Simulation summary

r2SCAN+rVV10 run on molybdenite (molybdenum disulfide) (space group P63/mmc), Na interstitial (Na_i) finished: nearest-neighbour Na–S distance, charge state +1 = 2.54 Å